Relaxed structures from a DFT study of Te on Ge's site at the 30° Shockley partial in Ge (Fd-3m)

They can include metastable forms and reference structures, such as a clean host or a free molecule. Learned potentials proposed many of the starting structures, and made any amorphous part.

The defect in the perfect supercell (Ge575Te, charge +2), relaxed in r2SCAN:
576
Lattice="20.8635 -19.6703 0 20.8635 19.6703 0 0 0 16.0607" pbc="T T T"
Ge 20.864 -17.208 0.001
Ge 23.183 -16.392 0
Ge 16.227 -13.927 0
Ge 23.177 -13.934 0
Ge 18.545 -13.111 0
Ge 25.495 -13.118 0.001
Ge 11.591 -10.651 0
Ge 18.542 -10.653 0
Ge 25.487 -10.661 0.001
Ge 13.909 -9.833 0
Ge 20.86 -9.835 0
Ge 27.806 -9.844 0.007
Ge 13.908 -7.376 0
Ge 20.857 -7.377 0
Ge 27.78 -7.386 0.005
Ge 9.274 -6.556 0
Ge 16.226 -6.557 0
Ge 23.173 -6.555 0.001
Ge 9.274 -4.099 0
Ge 16.226 -4.099 0
Ge 23.173 -4.098 0
Ge 30.109 -4.079 0
Ge 37.107 -4.079 0.021
Ge 4.641 -3.278 0
Ge 11.591 -3.28 0
Ge 18.543 -3.28 0
Ge 25.489 -3.273 0.002
Ge 4.638 -0.82 0
Ge 11.591 -0.823 0
Ge 18.545 -0.822 0
Ge 25.494 -0.816 0
Ge 32.451 -0.781 0.005
Ge 39.415 -0.81 0.003
Ge 0.008 0.004 0.001
Ge 6.956 -0.003 0
Ge 13.909 -0.005 0
Ge 20.861 -0.001 0
Ge 27.81 0.008 0.002
Ge 34.777 0.015 0.007
Ge 6.952 2.455 0.001
Ge 13.91 2.452 0.001
Ge 20.865 2.457 0
Ge 27.816 2.466 0
Ge 34.773 2.473 0.001
Ge 9.271 3.269 0.001
Ge 16.228 3.269 0
Ge 23.181 3.278 0
Ge 30.132 3.286 0.001
Ge 37.093 3.286 0.001
Ge 9.266 5.727 0.003
Ge 16.235 5.727 0.002
Ge 23.185 5.736 0
Ge 30.136 5.744 0
Ge 11.588 6.534 0.001
Ge 18.551 6.547 0.001
Ge 25.501 6.558 0
Ge 32.454 6.561 0
Ge 11.578 8.994 0.021
Ge 18.56 9.005 0.005
Ge 25.504 9.015 0
Ge 13.913 9.761 0.005
Ge 20.874 9.833 0.001
Ge 27.82 9.837 0
Ge 20.876 12.29 0.002
Ge 27.821 12.294 0
Ge 16.298 13.135 0.006
Ge 23.191 13.115 0
Ge 23.187 15.573 0.001
Ge 18.566 16.402 0.002
Ge 30.092 -6.536 0.055
Ge 32.42 -3.244 0.056
Ge 14.034 12.206 0.21
Ge 19.707 -16.388 2.008
Ge 19.703 -13.931 2.008
Ge 26.653 -13.938 2.009
Ge 15.068 -13.109 2.008
Ge 22.02 -13.114 2.008
Ge 15.067 -10.652 2.007
Ge 22.016 -10.656 2.008
Ge 28.964 -10.666 2.013
Ge 10.432 -9.833 2.007
Ge 17.385 -9.834 2.008
Ge 24.334 -9.837 2.01
Ge 10.433 -7.375 2.007
Ge 17.383 -7.376 2.007
Ge 24.326 -7.379 2.009
Ge 31.281 -7.396 2.027
Ge 12.75 -6.557 2.007
Ge 19.7 -6.556 2.008
Ge 26.64 -6.553 2.019
Ge 5.798 -4.098 2.008
Ge 12.75 -4.099 2.007
Ge 19.701 -4.099 2.007
Ge 26.647 -4.095 2.009
Ge 33.627 -4.078 2.027
Ge 8.116 -3.279 2.007
Ge 15.067 -3.28 2.007
Ge 22.017 -3.277 2.008
Ge 28.962 -3.268 2.02
Ge 35.942 -3.261 2.022
Ge 1.163 -0.817 2.009
Ge 8.114 -0.822 2.008
Ge 15.068 -0.823 2.007
Ge 22.02 -0.82 2.007
Ge 28.97 -0.81 2.009
Ge 35.937 -0.804 2.013
Ge 3.481 0 2.008
Ge 10.432 -0.005 2.008
Ge 17.385 -0.004 2.007
Ge 24.336 0.003 2.008
Ge 31.285 0.016 2.019
Ge 38.257 0.009 2.01
Ge 3.476 2.458 2.008
Ge 10.431 2.453 2.009
Ge 17.389 2.453 2.008
Ge 24.34 2.46 2.008
Ge 31.294 2.473 2.009
Ge 38.252 2.466 2.009
Ge 5.795 3.274 2.008
Ge 12.749 3.268 2.008
Ge 19.705 3.274 2.008
Ge 26.656 3.282 2.008
Ge 33.613 3.287 2.01
Ge 12.75 5.726 2.012
Ge 19.71 5.732 2.009
Ge 26.66 5.74 2.008
Ge 33.613 5.744 2.008
Ge 8.108 6.547 2.01
Ge 15.071 6.534 2.011
Ge 22.026 6.555 2.008
Ge 28.977 6.56 2.008
Ge 15.086 8.993 2.031
Ge 22.03 9.012 2.009
Ge 28.979 9.018 2.007
Ge 10.419 9.819 2.022
Ge 17.399 9.826 2.01
Ge 24.346 9.835 2.008
Ge 17.413 12.284 2.031
Ge 24.347 12.293 2.008
Ge 19.727 13.118 2.011
Ge 26.663 13.114 2.007
Ge 19.715 15.575 2.013
Ge 22.032 16.395 2.008
Ge 33.583 -6.535 2.066
Ge 20.864 -17.209 4.016
Ge 23.182 -16.392 4.015
Ge 16.227 -13.928 4.015
Ge 23.178 -13.934 4.015
Ge 18.545 -13.111 4.015
Ge 25.496 -13.117 4.016
Ge 11.591 -10.651 4.015
Ge 18.542 -10.654 4.015
Ge 25.492 -10.659 4.016
Ge 13.909 -9.833 4.015
Ge 20.86 -9.835 4.015
Ge 27.809 -9.839 4.019
Ge 13.908 -7.376 4.015
Ge 20.857 -7.377 4.016
Ge 27.807 -7.381 4.018
Ge 9.275 -6.556 4.015
Ge 16.225 -6.557 4.015
Ge 23.173 -6.555 4.017
Ge 30.121 -6.551 4.026
Ge 9.274 -4.099 4.015
Ge 16.226 -4.099 4.015
Ge 23.175 -4.098 4.015
Ge 30.131 -4.094 4.018
Ge 37.102 -4.094 4.023
Ge 4.641 -3.278 4.015
Ge 11.591 -3.281 4.015
Ge 18.543 -3.28 4.015
Ge 25.491 -3.274 4.017
Ge 32.444 -3.266 4.026
Ge 4.638 -0.82 4.016
Ge 11.591 -0.823 4.015
Ge 18.545 -0.822 4.015
Ge 25.495 -0.817 4.016
Ge 32.455 -0.808 4.018
Ge 39.414 -0.814 4.017
Ge 0.005 0.004 4.016
Ge 6.956 -0.002 4.015
Ge 13.909 -0.005 4.015
Ge 20.861 -0.001 4.015
Ge 27.811 0.006 4.018
Ge 34.773 0.01 4.019
Ge 6.953 2.455 4.016
Ge 13.91 2.452 4.016
Ge 20.865 2.456 4.015
Ge 27.816 2.464 4.015
Ge 34.773 2.468 4.016
Ge 9.271 3.272 4.016
Ge 16.228 3.269 4.016
Ge 23.181 3.278 4.015
Ge 30.132 3.286 4.018
Ge 37.092 3.284 4.016
Ge 9.269 5.729 4.017
Ge 16.234 5.726 4.02
Ge 23.185 5.736 4.015
Ge 30.136 5.743 4.016
Ge 11.588 6.545 4.017
Ge 18.55 6.55 4.016
Ge 25.501 6.558 4.015
Ge 32.454 6.561 4.016
Ge 11.591 9.003 4.023
Ge 18.556 9.008 4.02
Ge 25.504 9.015 4.015
Ge 13.906 9.825 4.021
Ge 20.872 9.833 4.016
Ge 27.82 9.837 4.015
Ge 13.925 12.283 4.038
Ge 20.876 12.29 4.02
Ge 27.821 12.294 4.015
Ge 16.236 13.12 4.022
Ge 23.192 13.115 4.016
Ge 23.188 15.573 4.016
Ge 18.555 16.398 4.018
Ge 19.706 -16.389 6.023
Ge 19.703 -13.931 6.023
Ge 26.655 -13.937 6.022
Ge 15.068 -13.11 6.023
Ge 22.021 -13.114 6.023
Ge 15.067 -10.652 6.023
Ge 22.017 -10.656 6.022
Ge 28.971 -10.662 6.022
Ge 10.432 -9.833 6.023
Ge 17.384 -9.834 6.022
Ge 24.334 -9.836 6.022
Ge 10.432 -7.376 6.023
Ge 17.383 -7.376 6.023
Ge 24.333 -7.379 6.022
Ge 31.291 -7.383 6.022
Ge 12.75 -6.557 6.023
Ge 19.7 -6.556 6.022
Ge 26.648 -6.554 6.022
Ge 33.604 -6.55 6.023
Ge 5.798 -4.098 6.023
Ge 12.75 -4.099 6.023
Ge 19.701 -4.099 6.022
Ge 26.652 -4.097 6.022
Ge 33.618 -4.092 6.023
Ge 8.116 -3.279 6.023
Ge 15.067 -3.281 6.023
Ge 22.017 -3.277 6.022
Ge 28.967 -3.271 6.023
Ge 35.934 -3.269 6.023
Ge 1.163 -0.818 6.023
Ge 8.114 -0.822 6.023
Ge 15.068 -0.823 6.023
Ge 22.02 -0.82 6.022
Ge 28.973 -0.813 6.023
Ge 35.936 -0.811 6.023
Ge 3.48 0 6.023
Ge 10.432 -0.004 6.023
Ge 17.386 -0.005 6.023
Ge 24.336 0.003 6.023
Ge 31.29 0.009 6.023
Ge 38.254 0.007 6.023
Ge 3.477 2.458 6.023
Ge 10.431 2.453 6.023
Ge 17.389 2.452 6.023
Ge 24.34 2.46 6.023
Ge 31.295 2.467 6.023
Ge 38.251 2.465 6.023
Ge 5.795 3.275 6.023
Ge 12.749 3.27 6.023
Ge 19.705 3.274 6.023
Ge 26.656 3.282 6.023
Ge 33.612 3.286 6.023
Ge 12.751 5.727 6.022
Ge 19.71 5.732 6.022
Ge 26.66 5.739 6.023
Ge 33.613 5.743 6.023
Ge 15.069 6.546 6.022
Ge 8.109 6.55 6.022
Ge 22.026 6.555 6.023
Ge 28.976 6.561 6.023
Ge 15.077 9.004 6.022
Ge 22.03 9.012 6.023
Ge 28.979 9.018 6.023
Ge 10.424 9.829 6.022
Ge 17.392 9.831 6.023
Ge 24.346 9.835 6.023
Ge 17.4 12.289 6.022
Ge 24.348 12.293 6.023
Ge 19.715 13.116 6.023
Ge 26.664 13.114 6.023
Ge 19.714 15.574 6.023
Ge 22.03 16.395 6.023
Ge 20.864 -17.209 8.03
Ge 23.182 -16.392 8.03
Ge 16.227 -13.928 8.03
Ge 23.178 -13.934 8.03
Ge 18.545 -13.111 8.03
Ge 25.496 -13.117 8.029
Ge 11.591 -10.651 8.03
Ge 18.542 -10.654 8.03
Ge 25.492 -10.659 8.029
Ge 13.909 -9.833 8.03
Ge 20.86 -9.835 8.03
Ge 27.809 -9.839 8.026
Ge 13.908 -7.376 8.03
Ge 20.857 -7.377 8.03
Ge 27.807 -7.381 8.027
Ge 9.275 -6.556 8.03
Ge 16.225 -6.557 8.03
Ge 23.173 -6.555 8.028
Ge 30.121 -6.551 8.019
Ge 9.274 -4.099 8.03
Ge 16.226 -4.099 8.03
Ge 23.175 -4.098 8.03
Ge 30.131 -4.094 8.027
Ge 37.102 -4.094 8.022
Ge 4.641 -3.278 8.03
Ge 11.591 -3.281 8.03
Ge 18.543 -3.28 8.03
Ge 25.491 -3.274 8.028
Ge 32.444 -3.266 8.02
Ge 4.638 -0.82 8.03
Ge 11.591 -0.823 8.03
Ge 18.545 -0.822 8.03
Ge 25.495 -0.817 8.03
Ge 32.455 -0.808 8.027
Ge 39.414 -0.814 8.028
Ge 0.005 0.004 8.03
Ge 6.956 -0.002 8.03
Ge 13.909 -0.005 8.03
Ge 20.861 -0.001 8.03
Ge 27.811 0.006 8.028
Ge 34.773 0.01 8.026
Ge 6.953 2.455 8.03
Ge 13.91 2.452 8.029
Ge 20.865 2.456 8.03
Ge 27.816 2.464 8.03
Ge 34.773 2.468 8.029
Ge 9.271 3.272 8.03
Ge 16.228 3.269 8.029
Ge 23.181 3.278 8.03
Ge 30.132 3.286 8.028
Ge 37.092 3.284 8.029
Ge 9.269 5.729 8.028
Ge 16.234 5.726 8.025
Ge 23.185 5.736 8.03
Ge 30.136 5.743 8.03
Ge 11.588 6.545 8.028
Ge 18.55 6.55 8.029
Ge 25.501 6.558 8.03
Ge 32.454 6.561 8.03
Ge 11.59 9.003 8.022
Ge 18.556 9.008 8.025
Ge 25.504 9.015 8.03
Ge 13.906 9.824 8.024
Ge 20.872 9.833 8.03
Ge 27.82 9.837 8.03
Ge 13.925 12.282 8.007
Ge 20.876 12.29 8.025
Ge 27.821 12.294 8.03
Ge 16.236 13.119 8.024
Ge 23.192 13.115 8.03
Ge 23.188 15.573 8.029
Ge 18.555 16.398 8.028
Ge 19.707 -16.388 10.037
Ge 19.703 -13.931 10.037
Ge 26.653 -13.938 10.037
Ge 15.068 -13.109 10.037
Ge 22.02 -13.114 10.037
Ge 15.067 -10.652 10.038
Ge 22.016 -10.656 10.037
Ge 28.964 -10.666 10.032
Ge 10.432 -9.833 10.038
Ge 17.385 -9.834 10.037
Ge 24.334 -9.837 10.035
Ge 10.432 -7.376 10.038
Ge 17.383 -7.376 10.038
Ge 24.326 -7.379 10.036
Ge 31.281 -7.396 10.018
Ge 12.75 -6.557 10.038
Ge 19.7 -6.556 10.037
Ge 26.64 -6.553 10.026
Ge 33.583 -6.535 9.98
Ge 5.798 -4.098 10.038
Ge 12.75 -4.099 10.038
Ge 19.701 -4.099 10.038
Ge 26.647 -4.095 10.036
Ge 33.627 -4.079 10.018
Ge 8.116 -3.28 10.038
Ge 15.067 -3.28 10.038
Ge 22.017 -3.277 10.037
Ge 28.962 -3.268 10.026
Ge 35.942 -3.261 10.023
Ge 1.163 -0.817 10.037
Ge 8.114 -0.822 10.037
Ge 15.068 -0.823 10.038
Ge 22.02 -0.82 10.038
Ge 28.97 -0.81 10.036
Ge 35.937 -0.804 10.033
Ge 3.481 0 10.037
Ge 10.432 -0.005 10.038
Ge 17.385 -0.004 10.038
Ge 24.336 0.003 10.037
Ge 31.285 0.016 10.026
Ge 38.257 0.009 10.035
Ge 3.476 2.458 10.037
Ge 10.431 2.453 10.037
Ge 17.389 2.454 10.037
Ge 24.34 2.46 10.038
Ge 31.294 2.473 10.036
Ge 38.252 2.466 10.037
Ge 5.795 3.274 10.037
Ge 12.749 3.268 10.037
Ge 19.706 3.274 10.037
Ge 26.656 3.282 10.037
Ge 33.613 3.287 10.036
Ge 12.75 5.726 10.033
Ge 19.71 5.732 10.036
Ge 26.66 5.74 10.038
Ge 33.613 5.744 10.037
Ge 8.108 6.547 10.035
Ge 15.071 6.534 10.034
Ge 22.026 6.554 10.038
Ge 28.977 6.56 10.037
Ge 15.086 8.993 10.014
Ge 22.03 9.012 10.036
Ge 28.979 9.018 10.038
Ge 10.419 9.819 10.023
Ge 17.399 9.826 10.035
Ge 24.346 9.835 10.038
Ge 17.413 12.284 10.014
Ge 24.347 12.293 10.037
Ge 19.727 13.118 10.034
Ge 26.663 13.114 10.038
Ge 19.715 15.575 10.033
Ge 22.032 16.395 10.037
Ge 14.034 12.206 11.835
Ge 20.864 -17.208 12.045
Ge 23.183 -16.392 12.045
Ge 16.227 -13.927 12.045
Ge 23.177 -13.934 12.045
Ge 18.545 -13.111 12.045
Ge 25.495 -13.118 12.044
Ge 11.591 -10.651 12.045
Ge 18.542 -10.653 12.045
Ge 25.487 -10.661 12.044
Ge 13.909 -9.833 12.045
Ge 20.86 -9.835 12.045
Ge 27.806 -9.844 12.038
Ge 13.908 -7.376 12.045
Ge 20.857 -7.377 12.045
Ge 27.781 -7.386 12.04
Ge 9.274 -6.556 12.045
Ge 16.226 -6.557 12.045
Ge 23.173 -6.555 12.044
Ge 30.092 -6.536 11.99
Ge 9.274 -4.099 12.045
Ge 16.226 -4.099 12.045
Ge 23.174 -4.098 12.045
Ge 30.109 -4.079 12.046
Ge 37.106 -4.079 12.025
Ge 4.641 -3.278 12.045
Ge 11.591 -3.28 12.045
Ge 18.543 -3.279 12.045
Ge 25.489 -3.273 12.043
Ge 32.42 -3.244 11.99
Ge 4.638 -0.82 12.045
Ge 11.591 -0.823 12.045
Ge 18.545 -0.822 12.045
Ge 25.494 -0.816 12.045
Ge 32.451 -0.781 12.04
Ge 39.415 -0.81 12.042
Ge 0.008 0.004 12.045
Ge 6.956 -0.003 12.045
Ge 13.909 -0.005 12.045
Ge 20.861 -0.001 12.045
Ge 27.81 0.008 12.043
Ge 34.777 0.015 12.039
Ge 6.952 2.455 12.045
Ge 13.91 2.452 12.045
Ge 20.865 2.457 12.045
Ge 27.816 2.466 12.045
Ge 34.773 2.473 12.044
Ge 9.271 3.269 12.045
Ge 16.228 3.269 12.045
Ge 23.181 3.278 12.045
Ge 30.132 3.286 12.044
Ge 37.093 3.286 12.044
Ge 9.266 5.727 12.042
Ge 16.235 5.727 12.043
Ge 23.185 5.736 12.045
Ge 30.136 5.744 12.045
Ge 11.588 6.534 12.043
Ge 18.551 6.547 12.045
Ge 25.501 6.558 12.045
Ge 32.454 6.561 12.045
Ge 11.578 8.994 12.024
Ge 18.56 9.005 12.04
Ge 25.504 9.015 12.045
Ge 13.913 9.761 12.039
Ge 20.874 9.833 12.045
Ge 27.82 9.837 12.045
Ge 20.876 12.29 12.043
Ge 27.821 12.294 12.045
Ge 16.298 13.135 12.039
Ge 23.191 13.115 12.045
Ge 23.187 15.572 12.045
Ge 18.565 16.402 12.044
Ge 19.709 -16.387 14.053
Ge 19.703 -13.929 14.053
Ge 26.648 -13.941 14.053
Ge 15.068 -13.109 14.053
Ge 22.021 -13.113 14.053
Ge 15.067 -10.652 14.053
Ge 22.016 -10.656 14.053
Ge 28.944 -10.676 14.053
Ge 10.432 -9.833 14.053
Ge 17.385 -9.834 14.053
Ge 24.334 -9.837 14.053
Ge 31.048 -7.465 14.053
Ge 10.433 -7.375 14.053
Ge 17.383 -7.376 14.053
Ge 24.326 -7.379 14.053
Ge 12.75 -6.557 14.053
Ge 19.7 -6.556 14.053
Ge 26.642 -6.552 14.053
Te 33.613 -6.557 14.053
Ge 5.798 -4.098 14.053
Ge 12.75 -4.099 14.053
Ge 19.701 -4.099 14.053
Ge 26.642 -4.094 14.053
Ge 33.614 -3.836 14.053
Ge 8.116 -3.28 14.053
Ge 15.067 -3.28 14.053
Ge 22.017 -3.277 14.053
Ge 28.954 -3.262 14.053
Ge 35.998 -3.244 14.053
Ge 1.163 -0.817 14.053
Ge 8.114 -0.822 14.053
Ge 15.068 -0.823 14.053
Ge 22.02 -0.82 14.053
Ge 28.968 -0.805 14.053
Ge 35.94 -0.781 14.053
Ge 3.481 -0.001 14.053
Ge 10.432 -0.005 14.053
Ge 17.386 -0.004 14.053
Ge 24.336 0.003 14.053
Ge 31.285 0.015 14.053
Ge 38.267 0.015 14.053
Ge 3.475 2.457 14.053
Ge 10.43 2.453 14.053
Ge 17.389 2.453 14.053
Ge 24.34 2.46 14.053
Ge 31.294 2.473 14.053
Ge 38.253 2.472 14.053
Ge 5.794 3.272 14.053
Ge 12.75 3.267 14.053
Ge 19.705 3.274 14.053
Ge 26.656 3.282 14.053
Ge 33.613 3.286 14.053
Ge 12.75 5.726 14.053
Ge 19.71 5.732 14.053
Ge 26.66 5.74 14.053
Ge 33.613 5.744 14.053
Ge 8.106 6.536 14.053
Ge 15.071 6.535 14.053
Ge 22.027 6.554 14.053
Ge 28.977 6.561 14.053
Ge 15.095 8.994 14.053
Ge 22.03 9.012 14.053
Ge 28.979 9.018 14.053
Ge 10.422 9.761 14.053
Ge 17.408 9.82 14.053
Ge 24.346 9.835 14.053
Ge 17.415 12.275 14.053
Ge 24.347 12.293 14.053
Ge 19.726 13.118 14.053
Ge 26.664 13.114 14.053
Ge 19.715 15.575 14.053
Ge 22.033 16.395 14.053
